When Ca2MgH4Te (#123) is calculated with r²SCAN, the density is 3.20 g/cm³, the energy above competing phases is 107 meV/atom and the cohesive energy is 2.91 eV/atom.